Computed values

[PET-OMat-S (machine-learned potential)] V5Ga (space group Cmmm): compression modulus = 165 GPa
[DFT-HSE06] KLaGeF6 (space group P3): compression modulus = 37 GPa
[DFT-PBEsol] orthorhombic MoSi₈VW₂ (space group Cmmm): compression modulus = 217 GPa
[MACE-MPA-0 (machine-learned potential)] tetragonal OPb₂SnSr (space group P4/mmm): compression modulus = 54 GPa
[PET-MAD-S 1.6 (machine-learned potential)] tetragonal CGe₃Si₂ (space group I4̄m2): compression modulus = 100 GPa
[PET-OMAD-S (machine-learned potential)] monoclinic AgCa₂CuS₄ (space group C2/m): compression modulus = 53 GPa
[PET-OMat-S (machine-learned potential)] tetragonal Au₃MoZn₂ (space group P4/mmm): compression modulus = 132 GPa
[DFT-r2SCAN] cubic CuGaSn (space group F4̄3m): compression modulus = 79 GPa
[GFN1-xTB (tight binding)] Ga3BP4 (space group Pmm2): compression modulus = 81 GPa
[PET-OMat-S (machine-learned potential)] monoclinic O₃SnZn (space group C2/m): compression modulus = 122 GPa
[SOGGA] trigonal Se₂Sr₃Te (space group P3̄m1): compression modulus = 42 GPa
[DFT-PBEsol] orthorhombic Al₃HfInV₂ (space group Fmm2): compression modulus = 133 GPa
[DFT-PBEsol] tetragonal AgCaGe₂Pt (space group I4̄m2): compression modulus = 94 GPa
[DFT-r2SCAN] monoclinic ordered Ta₀.₇₅Nb₀.₂₅As (space group C2): compression modulus = 184 GPa
[PET-OMAD-S (machine-learned potential)] trigonal Al₃Bi₂P (space group P3m1): compression modulus = 50 GPa
[DFT-PBEsol] cubic Ag₂GeLi (space group Fm3̄m): compression modulus = 80 GPa